Simulation summary

At the r²SCAN level, fcc Ir(110) with one adsorbed F atom per cell (125 Å² surface cell) shows an average interfacial Ir-F bond length (added atoms to substrate) of 1.93 Å.